Computed values

[an independent-particle absorption spectrum (r²SCAN, shifted to HSE06's gap)] Ba₃SiO₅ (tribarium silicate) in I4/mcm, gap: HSE06, wavelength: 589, thickness: 500: calculated optical absorption edge minus bandgap = 0.51 eV, RI at 589 nm = 1.87, refractive-index anisotropy at 589 nm = 0.009
[an independent-particle absorption spectrum (r²SCAN, shifted to HSE06's gap)] Al₂GeTe in I4̄2d, gap: HSE06, wavelength: 589, thickness: 500: calculated optical absorption edge minus bandgap = 0.71 eV, RI at 589 nm = 3.65, refractive-index anisotropy at 589 nm = 0.019
[an independent-particle absorption spectrum (r²SCAN, shifted to HSE06's gap)] ordered CdTe₀.₂₅Se₀.₇₅ in Pmm2, gap: HSE06, wavelength: 589, thickness: 500: calculated optical absorption edge minus bandgap = 0.16 eV, RI at 589 nm = 2.74, refractive-index anisotropy at 589 nm = 0.034
[an independent-particle absorption spectrum (r²SCAN, shifted to G0W0's gap)] Rb2LiSbCl6 in Fm-3m, gap: G0W0, wavelength: 589, thickness: 500: calculated optical absorption edge minus bandgap = 0.39 eV, RI at 589 nm = 1.81, refractive-index anisotropy at 589 nm = 0.000